Calculated properties

Task: estimate the DFT (PBE) result for CdCu2O3 (I-4m2).
Answer: density of states within about 0.2 eV of the Fermi level 0.423 states/eV per atom, spin polarisation near the Fermi level -41.95 % and largest spin moment on one atom 0.576 μB

Task: estimate the DFT (PBE) result for MnFePtNi (Pmmm) ((001) in-plane biaxial strain of +1.5%).
Answer: density of states within about 0.2 eV of the Fermi level 1.088 states/eV per atom, mean Fermi velocity 2.926 10⁵ m/s, spin polarisation near the Fermi level -42.20 %, largest spin moment on one atom 3.369 μB, energy relative to the unstrained cell 3.374 meV/atom and mean in-plane stress, positive in tension 2.680 GPa

Q: What does LDA (VWN) give for a sheet of MoTe2 (+3% uniaxial strain along a shortest lattice vector) (remark: doubtful)?
A: The density of states within about 0.2 eV of the Fermi level is 0.153 states/eV per atom.

Q: What does revTPSS give for TiMo2 (Fmmm) (+2% uniaxial deformation along [010])?
A: The density of states within about 0.2 eV of the Fermi level is 1.053 states/eV per atom and the mean Fermi velocity is 4.470 10⁵ m/s.

Task: estimate the DFT (PBE) result for CoAg2Cu (P-6m2) (+1% biaxial strain in the (0001) plane, other dimensions held).
Answer: density of states within about 0.2 eV of the Fermi level 0.706 states/eV per atom, mean Fermi velocity 4.424 10⁵ m/s, spin polarisation near the Fermi level -54.97 %, largest spin moment on one atom 1.829 μB, energy relative to the unstrained cell 2.219 meV/atom and mean in-plane stress, positive in tension 2.768 GPa

Q: What does DFT (PBEsol) give for Hf3N2 (R3m) (-1.6% biaxial strain in the (10-10) plane)?
A: The density of states within about 0.2 eV of the Fermi level is 0.566 states/eV per atom, the energy relative to the unstrained cell is 9.656 meV/atom and the mean in-plane stress, positive in tension is -7.404 GPa.

Task: estimate the DFT (PBEsol) result for SrHf7 (Pmm2) ((001) in-plane biaxial strain of +0.75%).
Answer: density of states within about 0.2 eV of the Fermi level 0.869 states/eV per atom, energy relative to the unstrained cell 1.278 meV/atom and mean in-plane stress, positive in tension 1.272 GPa

Q: What does DFT (PBE) give for PtMoTe4 (P-6m2) (-2% biaxial strain in the (0001) plane)?
A: The density of states within about 0.2 eV of the Fermi level is 0.405 states/eV per atom.

Task: estimate the DFT (PBEsol) result for SrInVO4 (I4mm) (at 7.5 GPa).
Answer: density of states within about 0.2 eV of the Fermi level 0.452 states/eV per atom, spin polarisation near the Fermi level 37.22 % and largest spin moment on one atom 0.489 μB

Task: estimate the DFT (PBE) result for ScAlTe2H2 (Pmm2) (at 16 GPa).
Answer: density of states within about 0.2 eV of the Fermi level 0.162 states/eV per atom

Task: estimate the r2SCAN meta-GGA result for In3Te2S (P-3m1) (+1.5% biaxial strain in (0001), no Poisson relaxation).
Answer: density of states within about 0.2 eV of the Fermi level 0.429 states/eV per atom, energy relative to the unstrained cell 4.185 meV/atom and mean in-plane stress, positive in tension 1.570 GPa

Task: estimate the DFT (PBE) result for LiCd (Fd-3m) (on the lattice of LiAl).
Answer: density of states within about 0.2 eV of the Fermi level 0.297 states/eV per atom and mean Fermi velocity 11.01 10⁵ m/s

Task: estimate the DFT (PBEsol) result for rutile-type IrO2.
Answer: density of states within about 0.2 eV of the Fermi level 0.468 states/eV per atom, shear modulus (Hill average) 104.7 GPa, Young's modulus (Hill average) 281.2 GPa, elastic constant C11 334.4 GPa, elastic constant C12 280.6 GPa and elastic constant C13 217.1 GPa

Task: estimate the DFT-LDA result for tetragonal Mo2B ((001) in-plane biaxial strain of +2%).
Answer: density of states within about 0.2 eV of the Fermi level 0.769 states/eV per atom

Q: What does r2SCAN meta-GGA give for MgLa6In (P4/mmm)?
A: The density of states within about 0.2 eV of the Fermi level is 1.284 states/eV per atom.

Task: estimate the DFT-LDA result for CuCo (R-3m).
Answer: density of states within about 0.2 eV of the Fermi level 1.031 states/eV per atom, mean Fermi velocity 3.321 10⁵ m/s, spin polarisation near the Fermi level -66.10 % and largest spin moment on one atom 1.538 μB